Rb4MoS4 (P-43m) was studied in DFT (PBEsol), where its formation energy equals -0.86 eV atom⁻¹.